At the PBEsol level, MgZnIn4O8 [F-43m, #216] shows a single-crystal elastic constant C44 of 71.51 GPa and a νH of 0.321.
According to HSE06@PBE, neutral antisite As on the P sublattice in ordered AlAs0.25P0.75 [P-43m, #215] (calculated in a cell of 32 atoms) has a calculated occupied-unoccupied gap of 1.958 eV.
According to PBE, Fe2CoNi3 [C2, #5] has a unit cell dimension a of 4.362 Å, a lattice constant b of 7.511 Å, a c of 4.385 Å, a volumetric mass density of 8.585 g/cm³, an average nearest-neighbor distance of 2.478 Å and an interaxial angle β in the conventional cell of 111.0 °.
According to LDA, fluorite-type nickel disilicide(111) (18.7 Å thin film) has a density of electronic states g(E) within roughly 0.2 eV on either side of the Fermi level of 0.310 states/eV per atom.
According to PBE, IrPt2(001) [Immm, #71] (16.7 Å thin film) has a density of electronic states g(E) within roughly 0.2 eV on either side of the Fermi level of 1.786 states/eV per atom.
According to PBE+D3(BJ), an ultrathin sheet of Bi2InSbTe6 [Pm, #6] (2 monolayers) has an energy of cleavage of 0.46 J m-2.
According to r²SCAN+SOC, LuThAl6 [P-6m2, #187] has a density of electronic states g(E) within roughly 0.4 eV on either side of the Fermi level of 0.285 states/eV per atom.
According to PBE+D3, Hg2Zn3SeTe4(010) [Imm2, #44] (4.3 Å thin film) (remark: doubtful: it includes the strain energy of another functional's geometry) has a specific surface energy of 0.36 J m-2.
According to r²SCAN+rVV10, NbMoTi2Si4 [Pmm2] has a density of electronic states g(E) within roughly 0.4 eV on either side of the Fermi level of 0.464 states/eV per atom.
According to PBE, Al-site Ge (next to 2 Ir and 6 Rh) in IrRh2Al3 [C2/m, #12] (1 in every 12 substituted) has a density of electronic states g(E) within roughly 0.4 eV on either side of the Fermi level of 0.352 states/eV per atom.
According to PBEsol, a neutral Cd monovacancy (site 3 of 5) in Cd5HgS6 [Cm, #8] (calculated in a cell of 24 atoms) (remark: doubtful) has a total magnetic moment per cell of 0.289 μB and a largest local magnetic moment (spin contribution) of 0.048 μB.
According to r2SCAN, a neutral H interstitial in fcc Ir [Fm-3m] (36-atom cell, from the pure elements) has a formation energy of 1.06 eV.
According to PBE, CoNiSi(100) [Pmn21, #31] (3.7 Å thin film) has an average nearest-neighbor distance of 2.340 Å, a film thickness t from the outermost nuclear positions of 2.356 Å and a minimum distance between any two atoms of 2.272 Å.
At the PBEsol level, columbite titania(100) (9.1 Å thin film) shows an E_vac − E_CBM of 5.34 eV. Experimentally, TiO2 (phase not stated) has an electron affinity of 4.1 eV (from conduction band minimum versus vacuum).
At the r2SCAN level, Ga-site Fe (site 4 of 5) in InGa5As6 [Cm, #8] (20% Fe substitution) (remark: doubtful: the moment doesn't fit the electron count, so bands are partly filled on this k-mesh) shows a calculated occupied-unoccupied gap of 0.000 eV.
According to r2SCAN, GeSb2Te4 [R-3m] has a density of electronic states g(E) within roughly 0.4 eV on either side of the Fermi level of 0.420 states/eV per atom.
At the PBE+D3(BJ) level, Se-site S (site 1 of 3) in ordered BiTe0.5Se0.5 [P3m1, #156] (1 in every 9 substituted) (remark: doubtful) shows a substitution energy of -0.03 eV.
At the PET-MAD-S 1.6 (machine-learned potential) level, thallium gallium telluride [I4/mcm, #140] shows a compression modulus of 24 GPa.
At the PBEsol level, Cu2InAlO4 [R-3m, #166] shows a unit cell dimension a of 3.069 Å and a c of 34.61 Å.
At the LDA level, neutral antisite Nb on the W sublattice in NbWS2Se2 [P3m1, #156] (24 atoms per supercell, pure elements as reference) (remark: doubtful: it includes the strain energy of another functional's geometry) shows a formation energy of -1.03 eV.
According to LDA, TaSiAs [P4/nmm, #129] (remark: doubtful: it includes the strain energy of another functional's geometry) has a ΔHf of -0.58 eV atom⁻¹.
According to rVV10, a neutral N vacancy (site 6 of 6) in AlB5N6 [Cm] (36-atom cell, from the pure elements) has a formation energy of 6.38 eV.
At the HSE06 level, rock-salt cesium chloride(001) (3.4 Å thin film) shows an E_vac − E_CBM of 1.02 eV.
At the PET-OMat-S (machine-learned potential) level, the (100) surface of HfTiO4 [I-4m2] (3.9 Å film) shows a specific surface energy of 0.64 J m-2.